* dangling bond on a Si atom with two Si-Ge bonds and one Si-O bond near the interface of a HfO₂/SiO₂ gate stack on Si₀.₇₅Ge₀.₂₅(001) pseudomorphically strained to Si, 0.4 Å into the Si0.75Ge0.25 from interface 4, the lower (001) face of Si0.75Ge0.25 against SiO2, total charge 0, reaction: Si-H + H′2 → Si-H′ + HH′: r²SCAN + harmonic transition-state theory (remark: one path at one site in one model; the reactants have a lower arrangement; only H's modes are counted; no tunnelling; the same calculation in HSE06 missed its lab check) forward H/D kinetic isotope effect at 125 °C 2.5, forward H/D kinetic isotope effect at 400 °C 2.2